Computed values

CaAgSeBr [R-3m] / HSE06+D3 / lowest zone-center optical phonon frequency (negative if imaginary): 35.76 cm^-1
TlRbBi2S4 [C2], on the lattice of CsRbBi2S4 / PBEsol / lowest zone-center optical phonon frequency (negative if imaginary): -42.64 cm^-1
strontium bismuth oxide (SrBi$_2$O$_4$) [R-3m], uniaxially strained by +1.5% along [11-20] / rVV10 / lowest zone-center optical phonon frequency (negative if imaginary): 40.62 cm^-1
magnesium lead sulfide (MgPb$_2$S$_3$) [Immm] / PBEsol / lowest zone-center optical phonon frequency (negative if imaginary): -69.27 cm^-1
CsKS [P42/mmc] / HSE06 / lowest zone-center optical phonon frequency (negative if imaginary): 40.55 cm^-1
Sc2YAl2N5 [R3m], +3% biaxial strain in the (0001) plane / PBEsol / lowest zone-center optical phonon frequency (negative if imaginary): 109.0 cm^-1
W-Ru-Pt compound W$_2$RuPt [Pmmm] / MACE-MPA-0 (machine-learned potential) / lowest zone-center optical phonon frequency (negative if imaginary): 86.59 cm^-1
Ti-Pt-Zn compound TiPtZn [P4mm] / PBEsol / lowest zone-center optical phonon frequency (negative if imaginary): 68.24 cm^-1 / phonon-limited basal-plane resistivity at room temperature: 28.87 micro-ohm cm / ρ$_c$ (phonon-limited, 300 K): 46.33 micro-ohm cm / electron-phonon coupling parameter: 0.523 / electron MFP at room temperature: 3.790 nm